Simulation summary

We ran DFT-PBEsol on the open step along [11-2] on the N-terminated (111) surface of titanium mononitride (Fm-3m, cubic) (unreconstructed, one layer high, from the vicinal (7 11 9) surface with terraces 13.4 Å wide, lowest-energy edge termination in PBEsol at midway chemical potentials, whose least coordinated atom is N with 3 neighbours, with 1 fewer N atom per period than the crystal and its terraces would have, mean over the N atoms with 3 neighbours within 2.53 Å) and found that its displacement u⊥ from the bulk lattice site (normal to the vicinal plane, positive outwards) is -0.19 Å and its average relative bond-length change Δd/d_bulk is -9.6 %.